Calculated properties

1. ZnCu<sub>2</sub>Zr [Fm-3m], neutral Zr vacancy (VZr), simulation box of 32 atoms: DFT (PBEsol) DOS near E<sub>F</sub> (about ±0.4 eV) 0.506 states/eV per atom
2. D024 Pd<sub>3</sub>Ti, substitutional Ru on the Ti site (RuTi) (site 1 of 2), 1 in every 12 substituted: r²SCAN+rVV10 DOS near E<sub>F</sub> (about ±0.4 eV) 0.373 states/eV per atom, spin polarization near the Fermi level 2.41 %, net spin magnetisation per cell 4.149 μ_B, largest on-site spin moment 2.463 μ_B
3. Ga<sub>2</sub>Rh<sub>3</sub>Ca [P6/mmm]: HISS DOS near E<sub>F</sub> (about ±0.4 eV) 0.369 states/eV per atom
4. Al<sub>4</sub>PdIr<sub>2</sub>La [R-3m], substitutional Ga on the Al site (GaAl) (13-fold site), 1 in every 16 substituted: hybrid DFT (HSE06) DOS near E<sub>F</sub> (about ±0.4 eV) 0.304 states/eV per atom
5. Sc<sub>4</sub>P<sub>3</sub>Te [P6<sub>3</sub>/mmc], substitutional N on the P site (NP) (site 1 of 2), 1 in every 18 substituted: MS1 DOS near E<sub>F</sub> (about ±0.4 eV) 0.258 states/eV per atom
6. Ag<sub>4</sub>HfSc [P4/mmm], neutral Ag antisite on the Sc site (AgSc), simulation box of 24 atoms: r²SCAN+rVV10 DOS near E<sub>F</sub> (about ±0.4 eV) 0.470 states/eV per atom
7. FePt2Ni [P4/mmm]: DFT (PBEsol) DOS near E<sub>F</sub> (about ±0.4 eV) 0.956 states/eV per atom, spin polarization near the Fermi level -50.68 %, largest on-site spin moment 3.174 μ_B
8. BiCoLa<sub>3</sub> [I4/mcm], substitutional Sn on the Bi site (SnBi), 1 in every 6 substituted: DFT (PBEsol) DOS near E<sub>F</sub> (about ±0.4 eV) 0.765 states/eV per atom
9. RuCo6 [R-3m], Fe substituting for Co (site 3 of 3), 4.17% Fe: SOGGA DOS near E<sub>F</sub> (about ±0.4 eV) 1.258 states/eV per atom, spin polarization near the Fermi level -41.24 %, net spin magnetisation per cell 37.14 μ_B, largest on-site spin moment 2.546 μ_B
10. Pd4CuAg [P-1]: MVS DOS near E<sub>F</sub> (about ±0.4 eV) 1.180 states/eV per atom
11. Mo<sub>2</sub>W<sub>3</sub>Si<sub>10</sub> [I4/mmm]: TPSS DOS near E<sub>F</sub> (about ±0.4 eV) 0.119 states/eV per atom
12. NbVCu4 [C2/m]: DFT (r2SCAN) DOS near E<sub>F</sub> (about ±0.4 eV) 0.650 states/eV per atom, mixing energy relative to NbCu<sub>2</sub> and VCu<sub>2</sub> in the Immm structure 4.781 meV/atom
13. TaNb<sub>2</sub>TiC<sub>4</sub> [P4/mmm], substitutional Zr on the Ta site (ZrTa), 1 in every 4 substituted: DFT (r2SCAN) DOS near E<sub>F</sub> (about ±0.4 eV) 0.330 states/eV per atom
14. Al<sub>3</sub>Ni<sub>2</sub>V [P4/mmm]: DFT (r2SCAN) DOS near E<sub>F</sub> (about ±0.4 eV) 0.478 states/eV per atom
15. Pd7Au2 [P-31m], neutral Pd-on-Au antisite, 27-atom cell: HSE03 DOS near E<sub>F</sub> (about ±0.4 eV) 1.175 states/eV per atom
16. Sc<sub>5</sub>Se<sub>4</sub> [I4/m]: TM DOS near E<sub>F</sub> (about ±0.4 eV) 0.822 states/eV per atom
17. Ti3Ga2N [P4132]: BEEF-vdW DOS near E<sub>F</sub> (about ±0.4 eV) 0.747 states/eV per atom
18. CoFeSc<sub>4</sub>Si<sub>2</sub>Ge<sub>2</sub> [Cm]: hybrid DFT (HSE06) DOS near E<sub>F</sub> (about ±0.4 eV) 0.414 states/eV per atom, mixing energy relative to Sc<sub>2</sub>FeSiGe and Sc<sub>2</sub>CoSiGe in the C2/m structure -1.628 meV/atom
19. Bi<sub>2</sub>PtNiO<sub>8</sub> [P2/m]: DFT (PBEsol) DOS near E<sub>F</sub> (about ±0.4 eV) 0.371 states/eV per atom, spin polarization near the Fermi level -9.77 %, largest on-site spin moment 0.790 μ_B
20. Cd<sub>4</sub>NaAs<sub>3</sub> [R-3m], substitutional Mg on the Cd site (MgCd) (3-fold site), 1 in every 16 substituted: DFT (PBEsol) DOS near E<sub>F</sub> (about ±0.4 eV) 0.081 states/eV per atom
21. WMo3ReS10 [Cm]: HISS DOS near E<sub>F</sub> (about ±0.4 eV) 0.140 states/eV per atom
22. Sn<sub>3</sub>Ti<sub>5</sub> [P6<sub>3</sub>/mcm], substitutional Cd on the Sn site (CdSn), 1 in every 12 substituted: hybrid DFT (HSE06) DOS near E<sub>F</sub> (about ±0.4 eV) 0.506 states/eV per atom
23. AgPdSrBa [F-43m], neutral Sr vacancy (VSr), simulation box of 32 atoms: DFT (LDA) DOS near E<sub>F</sub> (about ±0.4 eV) 0.463 states/eV per atom
24. Zn<sub>4</sub>LaMg<sub>8</sub> [C2/m], substitutional Al on the Mg site (AlMg) (12-fold site), 1 in every 16 substituted: rev-vdW-DF2 DOS near E<sub>F</sub> (about ±0.4 eV) 0.371 states/eV per atom
25. Cu3Au-type Cu<sub>3</sub>Pt, substitutional W on the Pt site (WPt), 1 in every 8 substituted: hybrid DFT (HSE06) DOS near E<sub>F</sub> (about ±0.4 eV) 0.306 states/eV per atom
26. Ni<sub>2</sub>TiSc [P4/mmm]: DFT (LDA) DOS near E<sub>F</sub> (about ±0.4 eV) 0.989 states/eV per atom
27. A15 W: MGGAC DOS near E<sub>F</sub> (about ±0.4 eV) 0.348 states/eV per atom
28. Sc<sub>2</sub>AsSb [C2/m]: SOGGA11 DOS near E<sub>F</sub> (about ±0.4 eV) 0.211 states/eV per atom
29. YbPt3 [Pm-3m], Fe substituting for Pt, 1 in 24: DFT (PBEsol) (remark: doubtful: the cells may be in different spin or electronic states, so their differences needn't come from the stated change) DOS near E<sub>F</sub> (about ±0.4 eV) 2.909 states/eV per atom, spin polarization near the Fermi level -51.26 %, net spin magnetisation per cell 9.168 μ_B
30. Ni<sub>3</sub>Pt<sub>3</sub>Ir [R-3]: HISS DOS near E<sub>F</sub> (about ±0.4 eV) 0.343 states/eV per atom, spin polarization near the Fermi level -31.79 %, largest on-site spin moment 1.264 μ_B
31. Zr<sub>6</sub>C<sub>5</sub>O [C2/m], neutral C vacancy (VC) (site 2 of 3), simulation box of 36 atoms: hybrid DFT (HSE06) DOS near E<sub>F</sub> (about ±0.4 eV) 0.186 states/eV per atom
32. Co<sub>9</sub>Ir<sub>2</sub>Ru [P-6m2], substitutional Fe on the Co site (FeCo) (site 5 of 5), 2.78% Fe-doped: DFT (PBEsol) DOS near E<sub>F</sub> (about ±0.4 eV) 1.157 states/eV per atom, spin polarization near the Fermi level -14.01 %, net spin magnetisation per cell 56.95 μ_B, largest on-site spin moment 2.102 μ_B